transition-state theory on rev-vdW-DF2//r2SCAN+rVV10 (no better than guessing on published processes) gives the initial uptake of MoO2Cl2 with no inhibitor on bare Co(0001) versus amorphous HfO2 with 6.7 OH per nm² (precursor at 10 Pa) (remark: this method missed its lab check on sticking probabilities; first steps on ideal surfaces, not a film's selectivity; one patch of a glass that a learned potential made; this approach missed its lab check on selectivity; uptake on Co(0001) may be too high) a log10 of the uptake selectivity for Co(0001) over HfO2 (ratio of rates) at 250 °C of 0.0 and a log10 of the uptake selectivity for Co(0001) over HfO2 (ratio of rates) at 400 °C of 0.1.